We ran rev-vdW-DF2//r²SCAN+rVV10 on bis(ethylcyclopentadienyl)ruthenium adsorbed on a full inhibitor layer of acetic acid (bound by AcOH → C2H3O2* + ½ H2; 5.6 per nm²), less one molecule per cell, on pristine TiN(100) (1.78 nm² supercell) (remark: not checked against measurements; its electronic state is in doubt) and found that its molecular ΔE_ads (negative for binding) is -1.05 eV.
When the (11-28)[1-100] symmetric tilt grain boundary in hcp Zr is calculated with r2SCAN meta-GGA (remark: r2SCAN puts another bulk phase lower; may depend on the cell's size; the boundary is a wide layer), the r_void,max (void center to nearest nucleus) is 2.26 Å.
When the H-transfer step from adsorbed SiHBr₃ to the Mo(321) surface, SiHBr₃* → SiBr₃* + H* is calculated with harmonic transition-state theory on optB88-vdW//rev-vdW-DF2 (remark: the same calculation in rev-vdW-DF2 missed its lab check on barriers; it probably has a faster way to split; only an estimate, as no saddle converged; a reactant or product has no intact minimum), the log10 of the backward rate constant in site⁻¹ s⁻¹ at 300 °C and unit coverages is -2.9.
When a copper atom occupying a zinc lattice site neighboring an oxygen vacancy defect in ZnO (charge +1, atom: O with 1 Cu at 1.88 Å and 3 Zn at 1.93 to 1.98 Å, 1.9 Å from the defect) is calculated with r²SCAN ΔSCF (remark: such values missed their lab check), the O 1s core-level shift relative to the perfect crystal is 0.19 eV, the initial-state contribution to the O 1s core-level shift relative to the perfect crystal is 0.33 eV and the screening contribution to the O 1s binding-energy shift with respect to the pristine crystal is -0.14 eV.
We ran PBEsol ΔSCF on r²SCAN geometries on titanium on a lattice site in Ge (at the measured lattice, charge 0, atom: Ge with 3 Ge at 2.45 Å and 1 Ti at 2.52 Å, 2.5 Å from the defect) (remark: such values missed their lab check; one k-point can split like atoms by about 0.3 eV; less sure, as charge may have moved towards the hole) and found that its Ge 2p core-level shift relative to the perfect crystal is -0.47 eV.
We ran harmonic transition-state theory on optB88-vdW//rev-vdW-DF2 on the reaction SiI3* → SiI2* + I* on Si-terminated ZrSi2(021) (axes c < a < b) (remark: the same calculation in rev-vdW-DF2 missed its lab check on barriers; no saddle, as the path falls straight to the products) and found that its log10 k_fwd (s⁻¹) at 200 °C is 12.6, its log10 k_fwd (s⁻¹) at 300 °C is 12.6, its log10 k_fwd (s⁻¹) at 400 °C is 12.6 and its log10 of the backward rate constant in site⁻¹ s⁻¹ at 300 °C and unit coverages is 5.2.
When rock-salt MgO with 2 Be for Mg in 16 formula units (one quasi-random cell, (111) film clamped to the lattice of TiN, space group P1, pseudocubic axes a ≤ b ≤ c, single domain at 0 K and fixed strain) is calculated with GGA-PBEsol (remark: the same calculation in r2SCAN+rVV10 missed its lab check; r2SCAN+rVV10 misses the rise in permittivity seen in real (Be,Mg)O films), the average static permittivity ⟨εs⟩ is 10.4, the static dielectric constant perpendicular to the film is 10.2, the εs along a is 10.1, the static permittivity εb is 10.2 and the static εr along c is 11.0.
We ran r²SCAN-D4//ωB97X-D3(BJ) on the gas-phase dissociative electron attachment e⁻ + NiCp(OH) → NiCp + OH⁻ (remark: not checked against measurements) and found that its thermochemical threshold at 0 K is 2.73 eV.
We ran HSE06-D3(BJ)//r²SCAN+rVV10 on the reaction Hf* + 4 F* + 4 SiBr4(g) → Hf vacancy + HfBr4(g) + 4 SiFBr3(g) at a top Hf atom (originally bonded to already come out onto the surface, 6.3 Å from its site, and has 6 F) on fluorine-terminated m-HfO₂(1̄11) with a F surface density of 18.3 nm⁻² (rebuilt surface structure, A_cell = 1.31 nm²) (remark: r2SCAN+rVV10 missed its lab check on which materials etch; the surface has many rebuilt forms, and lower ones may exist; the surface is metastable, as it has a lower form) and found that its overall reaction energy per removed atom is 1.44 eV.
We ran harmonic transition-state theory on optB88-vdW//rev-vdW-DF2 on the decomposition of the ZnF adsorbate to Zn and F adatoms on iridium (111) (remark: the same calculation in rev-vdW-DF2 missed its lab check on barriers) and found that its log10 k_fwd (s⁻¹) at 200 °C is 3.1, its log10 k_fwd (s⁻¹) at 300 °C is 4.6, its log10 k_fwd (s⁻¹) at 400 °C is 5.6 and its log10 of the backward rate constant in site⁻¹ s⁻¹ at 300 °C and unit coverages is 11.9.
When an O atom (bonded to 2 In and 1 Ga; 3.46 Å from the defect) at an O vacancy holding one H (charge +1; as H on metal; the missing O was bonded to 2 In, 1 Ga and 1 Zn; nearest metals In at 2.0 Å, In at 2.2 Å, Zn at 2.5 Å, Ga at 2.8 Å and Zn at 3.6 Å) in amorphous In-Ga-Zn oxide (In:Ga:Zn = 5:1:3) is calculated with HSE06 on r²SCAN geometries (remark: such values missed their lab check; a learned potential made the glass; the structure isn't a minimum in HSE06), the ¹⁷O quadrupolar coupling constant C_Q is 5.46 MHz.
We ran DFT-LDA on In,Ta-codoped polar orthorhombic HfO₂ (Pca2₁) with 3.12% In and 3.12% Ta on the cation sites (σ = 0, single SQS configuration, Hf₃₀InTaO₆₄) and found that its mean strain-clamped static permittivity, electronic plus ionic is 21.3, its static k value along the long a-axis at fixed strain is 19.2, its clamped static relative permittivity along b is 23.6 and its κ along the polar axis c (static, fixed strain) is 21.1.
We ran ωB97M-V//ωB97X-D3(BJ) on the CFClI + I⁻ channel of DEA to gaseous CFClI₂ (remark: not checked against measurements) and found that its thermochemical threshold at 0 K is -1.14 eV.
We ran a mean-field microkinetic model on optB88-vdW//rev-vdW-DF2 (worse than guessing on published processes) on PtSi thermal ALD (Pt(CH₃)₂(CO)₂ → SiH₄ pulse sequence) on PtSi(011) (Si-terminated, b < a < c) (doses: 10 Pa for 2 s then 100 Pa for 10 s, with 5 s purges) (remark: this model missed its lab check; growth from the precursor alone may be false; the model has no sink for the precursor's carbon, so any that stays limits growth; saturation is unsure, as dense layers rebuild the surface; no growth of PtSi, with solid C favoured; that may be false, as this functional puts deposition too far uphill; not yet steady) and found that its net areal density of Pt atoms added per cycle at 200 °C is 0.013 atoms/nm² and its net areal density of Si atoms added per cycle at 200 °C is 0.013 atoms/nm².
We ran LAK on r²SCAN geometries on a metal with a share of the trapped electrons at an O vacancy holding one H (charge -1; with two electrons trapped on metals) in In-Ga-Zn oxide (amorphous, 1:4:1 metal atomic ratio) (remark: such values missed their lab check, which had only other elements; a learned potential made the glass; some sites include a lasting rearrangement of the glass; most sites are probably less stable than at charge +1) and found that its mean absolute ¹¹⁵In NQCC (C_Q) for 4 sites occupied by In is 313 MHz, its min. absolute ¹¹⁵In QCC (C_Q, 4 In sites) is 145 MHz, its ¹¹⁵In C_Q magnitude (max. of 4 In sites) is 525 MHz and its 1σ spread in the magnitude of C_Q(¹¹⁵In) across 4 In sites is 158 MHz.
When V_O–N complex near the a-Al₂O₃/a-InGa₃Zn₂O₈ interface (depth in a-InGa₃Zn₂O₈ = 0.8 Å, relative to interface 2) is calculated with HSE06 hybrid DFT (remark: one site in one model; a metastable level; a lower electronic state wasn't relaxed; includes a wider rearrangement of the stack; this method missed its lab check), the thermodynamic charge-state transition energy (+3/+2) measured from the valence band top of amorphous InGa₃Zn₂O₈ is 1.78 eV.